Simulation summary

La2C2F (space group C2/c) by r2SCAN+rVV10 → ΔEf -1.46 eV/atom